Compound; Symmetry; Functional; Maximum longitudinal piezoelectric strain coefficient [pC/N]; Maximum longitudinal piezoelectric constant e_33 [C/m²]; Largest transverse piezoelectric stress coefficient e31,f of a film clamped in plane [C/m²]; Maximum longitudinal piezoelectric voltage coefficient [mV m/N]; Piezoelectric d coefficient for hydrostatic loading [pC/N]; Highest piezoelectric charge constant in shear [pC/N]
monoclinic Na₃Ti₂Si₂O₈(PO₄); Cc, No. 9; r2SCAN; 7.3; 0.61; 0.58; 61.6; 3.1; 8.9